With EAM (force field), we obtain for Cu$_3$Ni$_4$Co (space group P2/m) ((001) plane strained biaxially by -1%) a strain energy of 2.588 meV per atom and a direction-averaged in-plane stress σ$_{ip}$ (positive for tension) of -3.775 GPa.
With PBEsol, we obtain for CsRbK2Pt2Te4 (space group C2) (-1% biaxial strain in the (010) plane) a strain energy of 1.420 meV per atom and a direction-averaged in-plane stress σ$_{ip}$ (positive for tension) of -0.678 GPa.
Calculations on CHN$_5$O$_3$ (space group Cc) (uniaxial strain ε = -0.8% along [001]) with rVV10 yield a strain energy of 0.034 meV per atom and a uniaxial stress (+ tensile, − compressive) of -0.116 GPa.
With SevenNet-0 (machine-learned potential), we obtain for SnHgAgCuTe$_4$ (space group I$\bar{4}$) ((001) plane strained biaxially by +0.75%) a strain energy of 0.528 meV per atom and a direction-averaged in-plane stress σ$_{ip}$ (positive for tension) of 0.343 GPa.
With PBEsol, we obtain for SnPb$_4$S$_4$Te (space group I4mm) (uniaxial strain ε = +0.5% along [100]) a strain energy of 0.098 meV per atom and a uniaxial stress (+ tensile, − compressive) of 0.247 GPa.
Calculations on hunchunite (PbAu$_2$) ((001) plane strained biaxially by -0.5%) with r2SCAN yield a strain energy of 0.411 meV per atom and a direction-averaged in-plane stress σ$_{ip}$ (positive for tension) of -0.600 GPa.
Calculations on Ba$_6$SiGeO$_2$ (space group I$\bar{4}$2m) (uniaxial strain ε = -3% along [110]) with PBEsol yield a strain energy of 5.275 meV per atom and a uniaxial stress (+ tensile, − compressive) of -1.885 GPa.
Calculations on MoLiRbO$_4$ (space group P31c) ((0001) biaxial strain, ε$_∥$ = +1%, ε$_⊥$ = 0) with MACE-MPA-0+D3(BJ) (machine-learned potential) yield a strain energy of 0.786 meV per atom and a direction-averaged in-plane stress σ$_{ip}$ (positive for tension) of 0.675 GPa.
Calculations on Sc$_2$H$_2$FBr$_3$ (space group P3m1) (shear strain of +4.5% between the [11$\bar{2}$0] and [0001] directions) with rev-vdW-DF2 yield a strain energy of 0.704 meV per atom and a shear stress component of 0.294 GPa.
Calculations on Ni$_3$Pd$_2$Fe$_2$ (space group C2/m) ((001) plane strained biaxially by +0.8%) with PET-OMat-S (machine-learned potential) yield a strain energy of 1.817 meV per atom and a direction-averaged in-plane stress σ$_{ip}$ (positive for tension) of 2.974 GPa.
With rev-vdW-DF2, we obtain for GeSb$_4$Se$_7$ (space group P$\bar{3}$m1) (ε = +1.5% along [1$\bar{1}$00], all other strain components zero) a strain energy of 1.633 meV per atom and a uniaxial stress (+ tensile, − compressive) of 1.338 GPa.
Calculations on Co3GaAl2In (space group C2/m) (-3% biaxial strain in the (001) plane) with PBEsol (remark: doubtful) yield a strain energy of 27.22 meV per atom.
Calculations on PtS (space group P4$_2$/m) ((100) plane strained biaxially by -1%) with PET-OMAD-S (machine-learned potential) yield a strain energy of 2.234 meV per atom and a direction-averaged in-plane stress σ$_{ip}$ (positive for tension) of -2.152 GPa.
Calculations on Zn$_2$CuP$_2$O$_8$ (space group P$\bar{1}$) ((100) plane strained biaxially by -1.2%) with MACE-MPA-0 (machine-learned potential) yield a strain energy of 1.301 meV per atom and a direction-averaged in-plane stress σ$_{ip}$ (positive for tension) of -1.522 GPa.
Calculations on HfZr$_2$S$_2$Se$_4$ (space group P3m1) ((0001) plane strained biaxially by +0.75%) with rVV10 yield a strain energy of 1.133 meV per atom and a direction-averaged in-plane stress σ$_{ip}$ (positive for tension) of 0.991 GPa.
Calculations on RaAs$_2$O$_6$ (space group P$\bar{3}$1m) (uniaxial strain ε = +1.6% along [1$\bar{1}$00]) with r2SCAN yield a strain energy of 1.953 meV per atom and a uniaxial stress (+ tensile, − compressive) of 2.992 GPa.
Calculations on Zr$_4$Mg$_5$ (space group I4/mmm) ((110) plane strained biaxially by -1%) with MACE-MPA-0 (machine-learned potential) yield a strain energy of 1.139 meV per atom and a direction-averaged in-plane stress σ$_{ip}$ (positive for tension) of -0.823 GPa.
With SevenNet-0 (machine-learned potential), we obtain for Al$_2$Ni$_4$IrRuC (space group P4/mmm) (ε = +3.6% along [110], all other strain components zero) a strain energy of 11.60 meV per atom and a uniaxial stress (+ tensile, − compressive) of 8.429 GPa.
With CHGNet 0.3.0 (machine-learned potential), we obtain for B6As5Sb (space group Cm) (-1% biaxial strain in the (001) plane) a strain energy of 1.357 meV per atom and a direction-averaged in-plane stress σ$_{ip}$ (positive for tension) of -1.488 GPa.
Calculations on SrPd2SnP (space group I4mm) (+2.4% biaxial strain in the (001) plane) with MACE-MPA-0 (machine-learned potential) yield a strain energy of 4.065 meV per atom and a direction-averaged in-plane stress σ$_{ip}$ (positive for tension) of 1.370 GPa.
Calculations on monoclinic BiBaO$_3$ (space group C2/m) (shear strain of +5.4% between the [010] and [100] directions) with PBEsol yield a strain energy of 5.280 meV per atom and a shear stress component of 2.063 GPa.
Calculations on NbTaAsP (space group Cm) (shear strain of +1.5% between the [100] and [010] directions) with PBEsol yield a strain energy of 1.142 meV per atom and a shear stress component of 1.512 GPa.
Calculations on In3Ga2BSb6 (space group P3m1) (+2% biaxial strain in the (11-20) plane) with r2SCAN yield a strain energy of 7.193 meV per atom and a direction-averaged in-plane stress σ$_{ip}$ (positive for tension) of 1.914 GPa.
Calculations on Pt$_3$Co$_3$ReMn$_2$V$_3$ (space group P$\bar{1}$) ((100) plane strained biaxially by +1.5%) with PET-OMat-S (machine-learned potential) yield a strain energy of 6.086 meV per atom and a direction-averaged in-plane stress σ$_{ip}$ (positive for tension) of 5.122 GPa.